Simulation summary

Compound  Space group  System  Theory  Remark  Result
Ba<sub>5</sub>Ru<sub>2</sub>O<sub>9</sub>Cl<sub>2</sub>  P6<sub>3</sub>/mmc  -  hybrid DFT (HSE06)  -  calculated band-gap energy 2.81 eV
Sr<sub>3</sub>Be<sub>2</sub>ZnSi<sub>3</sub>  Cmcm  (334) face  DFT (r2SCAN)  -  E<sub>vac</sub> − E<sub>F</sub> 3.29 eV
LaMg<sub>2</sub>P<sub>2</sub>  P-3m1  -  DFT (r2SCAN)  -  average volume per atom 22.3 Å³/atom
Ti20Ga7Sn8  Cmcm  -  DFT (r2SCAN)  -  shear modulus of elasticity 81 GPa; tensile modulus 198 GPa
TbTaC<sub>2</sub>  R-3m  -  DFT (r2SCAN)  -  average volume per atom 13.3 Å³/atom
CaInGaO<sub>4</sub>  Pnma  -  DFT (r2SCAN)  -  average volume per atom 13.7 Å³/atom
CsZr12Sb8N8  R-3m  -  DFT (r2SCAN)  -  K<sub>0</sub> 48 GPa
Tl<sub>2</sub>Pd<sub>3</sub>Se<sub>4</sub>  Fmmm  -  DFT (r2SCAN)  -  electronic contribution to the dielectric constant from r2SCAN 14.67
Pd<sub>3</sub>B<sub>2</sub>  R-3c  (10-14) face  DFT (r2SCAN)  -  surface energy σ 1.52 J m-2
Ru<sub>3</sub>Pt<sub>2</sub>  P6<sub>3</sub>/mmc  (0001) face  DFT (r2SCAN)  -  non-dissociative H<sub>2</sub>O adsorption energy with the r2SCAN functional -0.26 eV
CuAg<sub>5</sub>  P-62m  (11-21) face  the study of adsorption in HSE06 (starting from r2SCAN's structures)  on one of two sides that nearly tie  adsorption energy E<sub>ads</sub> of H at the HSE06 level 0.03 eV; HSE06 adsorption energy difference E<sub>ads</sub>(H) − E<sub>ads</sub>(CO) 0.62 eV
diarsenic pentoxide  C2/c  (10-1) face  r2SCAN+rVV10  -  surface energy σ 1.09 J m-2
Ra<sub>2</sub>CeOsO<sub>6</sub>  R-3m  -  DFT (r2SCAN)  -  formation energy -2.63 eV atom⁻¹
Zn<sub>2</sub>RhO<sub>4</sub>  Imma  -  DFT (r2SCAN)  the magnetic order is undecided  largest atomic magnetic moment 0.45 Bohr magnetons; saturation magnetisation μ_0M_s 0.15 T; magnitude of the spin polarization at the Fermi level 100 %; E(lowest non-FM order) − E(FM) 8 meV per magnetic atom
TlIn<sub>5</sub>GaO<sub>9</sub>F<sub>3</sub>  P1  -  r2SCAN+rVV10  -  density ρ 7.41 g/cc; energy relative to competing phases 30 meV atom⁻¹; E<sub>coh</sub> 4.45 eV atom⁻¹
Ba<sub>2</sub>PbTeO<sub>6</sub>  C2/m  -  r2SCAN+rVV10  -  magnetic moment per atom 0.00 μB/atom
SrLa<sub>3</sub>CoTi<sub>3</sub>O<sub>12</sub>  P1  neutral vacant O site  DFT (r2SCAN)  -  vacancy-induced change in total magnetic moment -2.17 Bohr magnetons
Ba4Sc2Hf2O11  I4/mmm  -  hybrid DFT (HSE06)  -  calculated E<sub>g</sub>^dir 3.53 eV
RhPtGa  Pnma  -  DFT (r2SCAN)  -  formation energy -0.55 eV atom⁻¹
(001)-oriented NaCo₃O₆ surface  Cmcm  -  RPBE  relaxed again to a volume 8% larger than its try's  RPBE adsorption energy of O 3.22 eV
Sc<sub>2</sub>Co<sub>3</sub>Ga  R-3m  (01-12) face  DFT (r2SCAN)  -  E<sub>vac</sub> − E<sub>F</sub> 3.76 eV
Sc<sub>6</sub>Ni<sub>15</sub>Si<sub>7</sub>  R3m  -  DFT (r2SCAN)  -  formation energy -0.73 eV atom⁻¹
zirconium digermanide  P6<sub>2</sub>22  (11-21) face  DFT (r2SCAN)  -  surface energy σ 1.26 J m-2
NiGaGe  F-43m  -  DFT (r2SCAN)  -  shear modulus of elasticity 43 GPa; tensile modulus 116 GPa